Simulation summary

Compound	System	Theory	Remark	Result
amorphous SiO2 with 4.1 OH per nm²	reaction O-H* + Ru(tmm)(CO)3 → O-Ru(CO)3(tmm·H)* (Ru(tmm)(CO)3 = tricarbonyl(trimethylenemethane)ruthenium) at a full inhibitor layer of 2,2,6,6-tetramethyl-3,5-heptanedione (enol) (bound by Hthd + OH* → C11H19O2* + H2O; 1.4 per nm²), 1.45 nm² cell	r2SCAN+rVV10	an unconfirmed saddle; one patch of a glass that a learned potential made; the reference layer relaxed to a lower form; the slab has a lower form	d(H–C) of the reacting pair at the TS 1.19 Å; d(Ru–O) of the reacting pair at the TS 3.09 Å; d(O–H) of the reacting pair at the TS 1.68 Å; d(Ru–C) of the reacting pair at the TS 2.47 Å
InGaZnO4 in a low-density amorphous state at 5.24 g/cm³	Ga atom (bonded to 4 O; 2.62 Å from the defect) at interstitial H (charge -1; as a hydroxyl; nearest metals Zn at 2.4 Å, Zn at 2.4 Å, Ga at 2.6 Å, In at 2.9 Å and In at 3.5 Å)	r2SCAN	such values missed their lab check; a learned potential made the glass; it may ionize in a larger cell; metals trap two of the electrons, and in HSE06 such forms are almost never as stable as charge +1	⁷¹Ga C_Q 11.2 MHz; quadrupolar asymmetry 0.25
the reaction Ru(acac)3* + O* → Ru(acac)2* + CH3C(O)2CHC(CH3)O* on Ru(0001)	acac: acetylacetonate	harmonic transition-state theory on r2SCAN+rVV10//rev-vdW-DF2	the same calculation in rev-vdW-DF2 missed its lab check on barriers; the saddle is only one stage's, and another may be higher; DFT didn't follow the whole path	lg(k_rev/s⁻¹) at 300 °C, site-normalised, unit coverages -1.5
(010)-oriented 180° domain boundary in polar orthorhombic HfO2, space group Pca2_1	with the tetragonal pattern kept and the polar layers in register	r2SCAN+rVV10	not checked against measurements	domain wall energy density 420.1 mJ/m²; activation energy for concerted one-step motion of the full wall with oxygen crossing the cation plane 578.5 mJ/m²; polarization change across the domain wall, with oxygen crossing the cation plane 136.1 μC/cm²; interfacial expansion normal to the DW 9 pm
CCCHCHCC adsorbed on the Mo (111) facet	-	rev-vdW-DF2	this method missed its lab check	formation energy (reference species: CH4(g), H2(g)) 4.74 eV
β-Si3N4	Zr_{Si}, lowest-energy structure taken separately for each charge	DD-r2SCAN	not checked against measurements	V_rel (q = -1, E_F = VBM) 14.3 Å³; relaxation volume (charge state -1, electron reservoir at the CBM) 12.0 Å³
dimerized Si(100)-(2×1) surface saturated with one H atom per dimer atom	reaction Si-H* + Si2Cl6 → Si-Si(SiCl3)Cl2* + HCl, lateral cell area: 1.18 nm²	HSE06-D3(BJ)//r2SCAN+rVV10	not checked against measurements	reaction energy from the separated reactants to the adsorbed products 0.01 eV; ΔE, separated reactants → separated products 0.03 eV; product desorption energy 0.01 eV